Simulation summary

Y2CF2 (P-3m1) by optB88-vdW → calculated electronic band gap 1.13 eV
hexagonal FeTe by CHGNet 0.3.0 (machine-learned potential) (remark: without LO-TO splitting) → maximum zone-center phonon frequency (no LO-TO splitting) 141 cm^-1
SrYIr4 intermetallic (F-43m) by r2SCAN-L → electronic density of states near the Fermi level (within about 0.2 eV) 0.906 states/eV per atom
MgLaCuP2 (magnesium lanthanum copper phosphide) (P3m1), under biaxial strain of -2.4% in the (11-20) plane, other dimensions fixed by DFT (r2SCAN) → static dielectric constant κ 18.7